DFT results

Co8Si [I4/mmm, no. 139] (partner: Si(111), face: (3 0 1)) was studied in r2SCAN, where its r²SCAN adhesion energy per unit area on silicon (111) equals 3.12 J/m^2.

Within r²SCAN+rVV10 with HSE06 band edges, Fd-3m ZnCr2O4(110) on R-3 Ba2BiSbO6(11-20) is found to have a valence band offset E_v(film) − E_v(substrate) of -0.223 eV and a conduction band offset E_c(film) − E_c(substrate) of 1.33 eV.

Within r²SCAN+rVV10, P4/mbm Nb3B2(100) on a P2_1/c La2SiO5(100) substrate, coincidence cell 2 (remark: this method failed a lab check: work of separation) is found to have an interface separation energy of 1.56 J/m^2.

Within r²SCAN+rVV10, R-3m RbNdSe2(10-14) on P63/mmc MoTe2(0001) is found to have an interface separation energy of 0.324 J/m^2, a shortest interfacial contact distance of 3.71 Å and an interface dipole of -0.278 eV.

a Fm-3m Pd(100) contact on Imma Zn2SnO4(001) [spinel (100)] was studied in r²SCAN+rVV10 with HSE06 band edges (remark: this method failed a lab check: a barrier's change between two metals on one substrate), where its n-type SBH equals 0.612 eV and its p-type SBH equals 2.20 eV.

Within r2SCAN, Ni2ScSbO6 [R3, no. 146] is found to have a modulus of rigidity of 90 GPa and an E of 234 GPa.

amorphous SiO2/HfO2 with an oxide layer of 75% Zr and 25% La was studied in r2SCAN (remark: a learned potential made the glass), where its threshold voltage shift ΔV_th equals -0.254 V, its thickness increase equals 2.72 Å and its per-cation energy referenced to the corresponding crystalline oxide equals 0.102 eV.

a P2_1/m HfS3(001)/F-43m InP(110) stack was studied in r²SCAN+rVV10 with HSE06 band edges, where its valence band offset E_v(film) − E_v(substrate) equals -1.13 eV and its conduction band offset E_c(film) − E_c(substrate) equals -0.572 eV.

Within r²SCAN+rVV10 with HSE06 band edges, a R-3m SrCN2(01-12)/Pnma Ca3AsN(100) stack is found to have a valence band offset E_v(film) − E_v(substrate) of -2.42 eV and a conduction band offset E_c(film) − E_c(substrate) of 0.359 eV.

the CdS/ZnS1−xTex (x = 0.75) interface, coherently strained to (001)-oriented InP was studied in HSE06 + SOC, where its conduction band offset E_c(second layer) − E_c(first layer) equals 0.992 eV, its valence band offset E_v(first layer) − E_v(second layer) equals -1.26 eV, its calculated band gap of the first layer equals 2.09 eV and its calculated band gap of the second layer equals 1.82 eV.

P6_322 Ni3N(10-11) on a P6_3/mmc MoSe2(0001) substrate was studied in r²SCAN+rVV10, where its shortest interfacial contact distance equals 2.15 Å and its interface dipole equals -0.0386 eV.

Within r2SCAN, molybdenum mononitride (MoN) [P6_3/mmc, no. 194] is found to have a magnetic moment of 0.00 μB per atom.

Within r²SCAN+rVV10, Pm-3m FeCo(110) on R-3m NaHF2(01-12) (remark: this method failed a lab check: work of separation) is found to have an interface separation energy of 0.297 J/m^2.

the a-HfO2–Os3Hf interface was studied in r²SCAN with HSE06 band edges (remark: a learned potential made the glass; doubtful), where its p-type SBH equals 3.88 eV.

Within r²SCAN+rVV10 with HSE06 band edges, a Fm-3m LaSe(100) contact on F-43m TiPtSn(110), coincidence cell 2 (remark: this method failed a lab check: a barrier's change between two metals on one substrate) is found to have an n-type SBH of 0.954 eV and a p-type SBH of 0.251 eV.

Within r²SCAN+rVV10, Fm-3m Xe(111) on Pbca HfO2(010) is found to have an interface separation energy of 0.244 J/m^2, a shortest interfacial contact distance of 3.36 Å and an interface dipole of -0.593 eV.